Simulation summary

BaPdSn2 (space group Cmcm, #63) / r2SCAN / Fermi-level density of states 0.51 per eV per atom
V4NiRh4 (space group I4/mmm, #139) / r2SCAN / first-neighbor distance r(V–Rh) 2.58 Å / first-neighbor distance r(Ni–Rh) 2.60 Å